1. BaYZn4 in Immm: GGA-PBEsol (remark: without LO-TO splitting) top zone-centre optical mode 170 1/cm